Simulation summary

Q: What does PBEsol + non-self-consistent spin-orbit coupling on rescaled r2SCAN geometries give for a free-standing (110) nanofilm (thickness 1.12 nm) of Mo (space group #229) (5 ML, T = 300 K, I ∥ [001]) (remark: not checked against measurements)?
A: The ballistic Landauer conductance per width is 19.9 G₀/nm, the conductance per unit cross-section in the ballistic limit is 1.39 ×10¹⁵ S/m², the specific ballistic conductance (G/A) divided by its bulk value is 1.07 and the conductivity relative to bulk at the same constant relaxation time is 0.911.